First-principles data

With r2SCAN+rVV10 with HSE06 band edges, we obtain for fluorine incorporated on the selenium sublattice in Ga2TeSe2 (#109) (at the allowed chemical potentials that minimize its formation energy) a defect formation energy of the +1 charge state for EF at the valence band edge of 0.30 eV, a defect formation energy of the 0 charge state for EF at the valence band edge of 1.84 eV and a defect formation energy of the -1 charge state for EF at the valence band edge of 2.75 eV.
Calculations on O vacancy in Hf2ON2 (P1) (site 1a at 0.52 0.99 0.7, in the growth that favours it most) with r2SCAN with HSE06 band edges (remark: further charges may be stable) yield a defect formation energy of the +2 charge state for EF at the valence band edge of -1.74 eV, a defect formation energy of the +1 charge state for EF at the valence band edge of -0.01 eV and a defect formation energy of the 0 charge state for EF at the valence band edge of 2.17 eV.
Calculations on Ag vacancy in Na4AgF5 (Immm) (in the growth that favours it most) with r2SCAN with HSE06 band edges (remark: further charges may be stable; Its formation energy is below zero at every Fermi level, so either the crystal takes up this defect in bulk, or a competing phase that would limit it isn't listed) yield a defect formation energy of the 0 charge state for EF at the valence band edge of -0.83 eV and a defect formation energy of the -1 charge state for EF at the valence band edge of 1.13 eV.
With r2SCAN with HSE06 band edges, we obtain for S vacancy in CuIn2PS2 (I-4m2) (in the growth that favours it most) (remark: further charges may be stable) a defect formation energy of the -1 charge state for EF at the valence band edge of 2.40 eV and a defect formation energy of the -2 charge state for EF at the valence band edge of 3.77 eV.
With r2SCAN with HSE06 band edges, we obtain for potassium incorporated on the rubidium sublattice in RbOH·H2O (#36) (at the allowed chemical potentials that minimize its formation energy) a defect formation energy of the 0 charge state for EF at the valence band edge of 0.04 eV.
Calculations on an interstitial hydrogen atom in Lu6WO12 (#148) (at the allowed chemical potentials that minimize its formation energy) with r2SCAN with HSE06 band edges yield a defect formation energy of the +1 charge state for EF at the valence band edge of -1.66 eV, a defect formation energy of the 0 charge state for EF at the valence band edge of 1.63 eV and a defect formation energy of the -1 charge state for EF at the valence band edge of 5.25 eV.
Calculations on a barium vacancy in BaHfN2 (#129) (at the allowed chemical potentials that minimize its formation energy) with r2SCAN with HSE06 band edges (remark: further charges may be stable) yield a defect formation energy of the -1 charge state for EF at the valence band edge of 4.75 eV and a defect formation energy of the -2 charge state for EF at the valence band edge of 5.15 eV.
With r2SCAN with HSE06 band edges, we obtain for F on S's site in Ag2MgSnS4 (I-4) (in the growth that favours it most) a defect formation energy of the +1 charge state for EF at the valence band edge of 0.67 eV and a defect formation energy of the -1 charge state for EF at the valence band edge of 3.40 eV.
With r2SCAN+rVV10 with HSE06 band edges, we obtain for iron incorporated on the palladium sublattice in PdSeO3 (#12) (Δμ from equilibrium with the host's decomposition products) a defect formation energy of the +1 charge state for EF at the valence band edge of 0.60 eV and a defect formation energy of the 0 charge state for EF at the valence band edge of 1.27 eV.
With r2SCAN+rVV10 with HSE06 band edges, we obtain for Mg on Pm's site in Cs3Pr2PmS6 (C2/m) (in the growth that favours it most) (remark: further charges may be stable) a defect formation energy of the +3 charge state for EF at the valence band edge of -0.18 eV, a defect formation energy of the +2 charge state for EF at the valence band edge of 0.57 eV, a defect formation energy of the +1 charge state for EF at the valence band edge of 0.93 eV and a defect formation energy of the -1 charge state for EF at the valence band edge of 2.53 eV.
With r2SCAN with HSE06 band edges, we obtain for Sn on In's site in Ca3In2Si3O12 (Ia-3d) (in the growth that favours it most) a defect formation energy of the +1 charge state for EF at the valence band edge of -3.41 eV and a defect formation energy of the -1 charge state for EF at the valence band edge of 6.26 eV.
Calculations on a tin vacancy in Cu2ZnSnSeS3 (#1) (at the allowed chemical potentials that minimize its formation energy) with r2SCAN with HSE06 band edges (remark: further charges may be stable) yield a defect formation energy of the -4 charge state for EF at the valence band edge of 7.85 eV.
With r2SCAN+rVV10 with HSE06 band edges, we obtain for Sb on Al's site in Al2SbAs (I-42d) (in the growth that favours it most) a defect formation energy of the +2 charge state for EF at the valence band edge of 0.36 eV, a defect formation energy of the +1 charge state for EF at the valence band edge of 0.91 eV, a defect formation energy of the 0 charge state for EF at the valence band edge of 1.88 eV, a defect formation energy of the -1 charge state for EF at the valence band edge of 3.68 eV and a defect formation energy of the -2 charge state for EF at the valence band edge of 5.64 eV.
Calculations on Zr on Sc's site in SrSc2(SeO3)4 (P-1) (site 1e at 0.5 0.5 0, in the growth that favours it most) with r2SCAN with HSE06 band edges (remark: further charges may be stable) yield a defect formation energy of the +1 charge state for EF at the valence band edge of -1.83 eV.
With r2SCAN with HSE06 band edges, we obtain for fluorine incorporated on the oxygen sublattice in benitoite-type KMgP3O9 (position 12l, fractional coordinates 0.07, 0.41, 0.12, optimal growth conditions for incorporating the defect) a defect formation energy of the +1 charge state for EF at the valence band edge of -2.21 eV, a defect formation energy of the 0 charge state for EF at the valence band edge of 2.28 eV and a defect formation energy of the -1 charge state for EF at the valence band edge of 6.32 eV.
With r2SCAN with HSE06 band edges, we obtain for an iron vacancy in α-FeP4 (lattice site 4e (0.14, 0.17, 0.38), growth environment where the defect forms most readily) a defect formation energy of the -1 charge state for EF at the valence band edge of 3.01 eV.